Formula & Space group & Case & Theory & Shortest Zr–Zr distance [angstrom] & Minimum interatomic distance r$_{min}$ for Zr-Ti pairs [angstrom] & Minimum interatomic distance r$_{min}$ for Zr-Si pairs [angstrom] & Shortest Ti–Ti distance [angstrom] & Minimum interatomic distance r$_{min}$ for Ti-Si pairs [angstrom] & Shortest Si–Si distance [angstrom] \\
\hline
Si$_{2}$Ti & Fddd & random substitution of titanium by zirconium, concentration 19% on the titanium sublattice, 6.2 per 100 sites overall & DFT-PBEsol & 3.16 & 3.16 & 2.59 & 3.15 & 2.51 & 2.48 \\